DFT results

formula	symmetry	functional	formation energy per atom [eV per atom]
TmOsH<sub>5</sub>	Cmcm	r2SCAN meta-GGA	-0.5